Computed values

| compound | symmetry | case | functional | remark | substitution energy [eV] |
|---|---|---|---|---|---|
| Cd2ZnSe3 | Imm2 | Au incorporated on the Cd sublattice (Au_Cd), substituted fraction x = 1/10 | HSE | doubtful: it includes the strain energy of another functional's geometry | 2.7 |
| In2CuMnS4 | I-42m | Tl incorporated on the In sublattice (Tl_In), substituted fraction x = 1/8 | r²SCAN+rVV10 | doubtful: the cells may differ in a second way, such as a distortion that only some of them made, so their differences needn't come from the stated change | -0.4 |
| Ag2CdGeS4 | Pmn21 | Pb substituting for Ge, 1 in 4 | r²SCAN+rVV10 | - | 1.1 |
| W3MoSe6Te2 | Pmm2 | Sb substituting for Te, 1 in 4 | rev-vdW-DF2 | doubtful: the cell isn't fully relaxed | 1.2 |
| Sc4C2SbP | P-6m2 | As incorporated on the Sb sublattice (As_Sb), substituted fraction x = 1/4 | PET-OMAD-S (machine-learned potential) | - | 0.0 |
| calcium orthostannate (Ca2SnO4) | Pbam | Ag incorporated on the Ca sublattice (Ag_Ca), substituted fraction x = 1/8 | HSE | doubtful: it includes the strain energy of another functional's geometry | 6.9 |
| Y4AsP2 | P21/m | Ta substituting for Y (next to 4 P), 1 in 16 | r²SCAN | - | 3.4 |
| Sr2AgGa3 | Fmmm | Al incorporated on the Ga sublattice (Al_Ga) (site 1 of 2), substituted fraction x = 1/18 | GGA-PBEsol | - | 0.4 |
| MgSiPAs | I212121 | Sb substituting for As, 1 in 10 | HSE | doubtful: it includes the strain energy of another functional's geometry | 0.9 |
| Ba2Sr3InGa5 | P-6m2 | Zn incorporated on the Ga sublattice (Zn_Ga) (3-fold site), substituted fraction x = 1/20 | PET-OMAD-S (machine-learned potential) | - | 0.5 |
| Tl2ReBr6 | C2/m | Se incorporated on the Br sublattice (Se_Br) (site 1 of 2), substituted fraction x = 1/24 | PET-OMat-S (machine-learned potential) | not the ground state; doubtful: it includes the strain energy of another functional's geometry | 1.2 |
| Nb5WC2N4 | Imm2 | Ta substituting for Nb (site 1 of 3), 1 in 10 | HSE | - | 0.0 |
| C40 CrSi2 | P6222 | Ir substituting for Si, 1 in 18 | r²SCAN | - | 1.8 |
| NaHf2N3 | P-3m1 | Sr incorporated on the Na sublattice (Sr_Na), substituted fraction x = 1/4 | LDA | doubtful: it includes the strain energy of another functional's geometry | -1.0 |
| Ag2CdSnS2Se2 | Fmm2 | Br incorporated on the S sublattice (Br_S), substituted fraction x = 1/8 | HSE | doubtful: it includes the strain energy of another functional's geometry | 0.5 |
| zincblende gallium(III) nitride | - | Sc incorporated on the Ga sublattice (Sc_Ga), substituted fraction x = 1/16 | GGA-PBEsol | - | -1.8 |
| Ta7Mo | C2/m | Nb substituting for Ta (next to 8 Ta), 1 in 28 | GGA-PBEsol | - | 0.0 |
| TaWGe | P31m | Hf incorporated on the Ta sublattice (Hf_Ta), substituted fraction x = 1/9 | optPBE-vdW | doubtful: it includes the strain energy of another functional's geometry | -0.7 |
| Zr5Te6 | P-3m1 | Nb incorporated on the Zr sublattice (Nb_Zr) (site 1 of 4), substituted fraction x = 1/15 | WC | doubtful: it includes the strain energy of another functional's geometry | 1.6 |
| CaRh3GaGe | P-6m2 | Cu incorporated on the Ga sublattice (Cu_Ga), substituted fraction x = 1/6 | HSE | - | 2.2 |
| BaCu2Al3 | Cmcm | Zn incorporated on the Cu sublattice (Zn_Cu), substituted fraction x = 1/8 | AM05 | doubtful: it includes the strain energy of another functional's geometry | 0.3 |
| Sn2GeSi2 | C2/m | Al incorporated on the Ge sublattice (Al_Ge), substituted fraction x = 1/6 | r²SCAN | - | 0.4 |
| BaCa3Pd | I4mm | Au substituting for Pd, 1 in 5 | AM05 | doubtful: it includes the strain energy of another functional's geometry | -0.3 |
| TiIr3O8 | R-3 | N incorporated on the O sublattice (N_O) (next to 3 Ir), substituted fraction x = 1/16 | optB88-vdW | doubtful: it includes the strain energy of another functional's geometry | 1.6 |